Computed values

Within r2SCAN, Hf₂Ge (I4/mcm) (under biaxial strain of +1.5% in the (100) plane) is found to have a lattice constant c of 5.348 Å, a density of 12.20 g/cm³, a mean distance to the nearest neighbour of 2.776 Å, a shortest distance from Ge to its first shell of neighbours of 2.674 Å, a longest distance from Ge to its first shell of neighbours of 2.845 Å and a strain normal to the (100) plane of -0.866 %. As measured, unstrained Hf2Ge (CuAl2 type, I4/mcm) has a = 6.58, c = 5.37 Å.